- Sb-doped 2H-WSe$_{2}$ (P63/mmc) with 2.08% of Se sites substituted (6.7×10²⁰ cm⁻³), layered bulk, neutral dopants in a periodic supercell, undoped r2SCAN+rVV10 lattice parameters, without SOC: TASK on r²SCAN+rVV10 geometries (remark: not checked against measurements) separation above the conduction band edge of the valley at 0.25 of the way from K to H, undoped host 0.096 eV, shift on doping of the conduction valley located 0.25 of the way from K to H relative to the conduction band minimum 0.026 eV, E$_{VBM}$ − E$_{v}$(K) in the undoped host 0.222 eV, shift on doping of the K hole-valley depth below the valence band maximum -0.097 eV
- Cl-doped 2H-WSe$_{2}$ (P63/mmc) with 1.56% of Se sites substituted (5.0×10²⁰ cm⁻³), layered bulk, neutral dopants in a periodic supercell, undoped r2SCAN+rVV10 lattice parameters, without SOC: r²SCAN on r²SCAN+rVV10 geometries (remark: not checked against measurements) separation above the conduction band edge of the valley at 0.25 of the way from K to H, undoped host 0.255 eV, shift on doping of the conduction valley located 0.25 of the way from K to H relative to the conduction band minimum 0.046 eV, E$_{VBM}$ − E$_{v}$(K) in the undoped host 0.225 eV, shift on doping of the K hole-valley depth below the valence band maximum -0.006 eV